First-principles data

Compound  Symmetry  Theory  Result
RbSrSbCl6  P312, no. 149  r²SCAN+rVV10  calculated minimum direct energy gap 3.81 eV; calculated E_g (with SOC) 3.49 eV
KBaAmO4  I4mm, no. 107  r2SCAN  calculated minimum direct energy gap 1.33 eV; calculated E_g (with SOC) 1.05 eV
Y2GeRuO8  C2, no. 5  HSE06  calculated minimum direct energy gap 1.97 eV
Pb2MnAlO2(BO3)2  P21/c, no. 14  HSE06  calculated minimum direct energy gap 3.12 eV; calculated E_g (with SOC) 2.99 eV